Simulation summary

1. Y2InGaO6 (P-6m2), -2% axial strain in the [1-100] direction: WC mean electron effective mass 0.37 electron masses
2. ScAlBN3 (P3m1): DFT-PBE (remark: doubtful) mean electron effective mass 3.16 electron masses
3. Hf2ZrSiO8 (I-4m2), lattice parameters set to Hf2TiSiO8 values: RPBE mean electron effective mass 0.70 electron masses
4. Y3In2Al2GaN8 (Cm), -2.4% uniaxial strain along [100]: DFT (r2SCAN) mean electron effective mass 0.53 electron masses
5. ordered Sn0.2Si0.8C (Imm2): DFT (r2SCAN) mean electron effective mass 0.29 electron masses
6. ordered Zr0.5Ti0.5O2 (P2/c): DFT-PBE mean electron effective mass 0.74 electron masses
7. Li2TaNbO6 (R-3): DFT-PBEsol mean electron effective mass 0.60 electron masses
8. ZrSiO4 (Pmc2_1): DFT-PBE (remark: doubtful) mean electron effective mass 1.51 electron masses
9. WSSe (Cm), +3% uniaxial strain along [010]: vdW-DF-cx mean electron effective mass 0.51 electron masses
10. MoO3 (Ama2), on the lattice of CrO3: DFT (LDA) (remark: doubtful) mean electron effective mass 4.46 electron masses
11. YAl2BN4 (Pm): DFT-PBEsol mean electron effective mass 0.34 electron masses
12. ilmenite-type ZnMnO3: DFT-PBEsol mean electron effective mass 2.43 electron masses
13. MgCdZnSe3 (P3m1): DFT-PBE mean electron effective mass 0.11 electron masses
14. In2S2Te (I4_1md): DFT-PBEsol mean electron effective mass 0.20 electron masses
15. Na2Mg2CS (P4mm): DFT-PBEsol mean electron effective mass 0.17 electron masses
16. ordered Na0.5Li0.5C (Imm2): PW91 mean electron effective mass 0.80 electron masses